Simulation summary

formula	symmetry	case	theory	result
cubic Ni2Lu2O7	Fd-3m	element: O	r2SCAN+U	formation energy of a surface O vacancy -0.50 eV
TlAg3CdTiO6	P-6c2	-	HSE	V/N 14.7 Å^3/atom